First-principles data

Compound, Symmetry, Case, Method, Result, measured
PbGeO₄, Cmmm, -, GGA-PBE, calculated E_LUMO − E_HOMO 0.022 eV, -
(001)-oriented Nb₂CN surface, Pmmn, 18.8 Å film, GGA-PBE, DOS within ~0.2 eV of EF 0.411 states/eV per atom, -
LaGdO3, P3m1, "neutral Li interstitial, under +1% of biaxial strain in the (0001) plane, 30-atom cell, from the pure elements", MACE-MPA-0 (machine-learned potential), formation enthalpy 0.06 eV, -
SnSiGeN₄, Pm, -, r2SCAN meta-GGA, cell volume per atom 12.9 A^3/atom, -
CdZn₄S₄Se, Cm, "neutral point defect V_Zn (site 1 of 4), 30-atom cell, from the pure elements", PET-OMat-S (machine-learned potential), formation enthalpy 3.14 eV, -
(110)-oriented vacancy-ordered double perovskite cesium hexabromoplatinate surface, Fm-3m, 7.8 Å film, GGA-PBE, surface energy per unit area 0.08 J m⁻², -
(010)-oriented titania surface, Pnma, 3.7 Å film, GGA-PBEsol, calculated Eg 3.56 eV, bulk TiO2 (phase not stated): band gap = 3.05 eV (at T above 800 K)
HfMoN2, P-6m2, -, GGA-PBEsol, lowest zone-center optical phonon frequency (negative if imaginary) 119.3 cm^-1, -